rutile ZnF2 (P42/mnm), (101) surface, ending in F over Zn, from the bulk band edges
functional: r²SCAN
E_vac − E_CBM: 4.19 eV

cubic Ba2AlSbO6 (Fm-3m, cubic), (100)-oriented surface, a half-occupied layer of Ba2O2 termination above AlSbO4, from the bulk band edges
functional: HSE06
E_vac − E_CBM: 1.98 eV